{"formula": "Ba2Zn2P3", "sg": "C2/m, no. 12", "case": "Ne at an interstitial site (Ne_{i})", "xc": "r2SCAN+rVV10", "binding energy of one added Ne atom [eV]": -0.83, "volume that one added Ne atom takes up [Å³]": 12.1, "change of the cell's net moment with one Ne atom added [μB]": 0.00}
{"formula": "Ba4AlSi3", "sg": "Pmm2, no. 25", "case": "Ne at an interstitial site (Ne_{i})", "xc": "r²SCAN", "binding energy of one added Ne atom [eV]": -0.76, "volume that one added Ne atom takes up [Å³]": 17.4, "change of the cell's net moment with one Ne atom added [μB]": -0.01}
{"formula": "PbO2", "sg": "Pnma", "case": "interstitial Ne", "xc": "r²SCAN", "binding energy of one added Ne atom [eV]": -1.55, "volume that one added Ne atom takes up [Å³]": 11.8, "change of the cell's net moment with one Ne atom added [μB]": 0.00}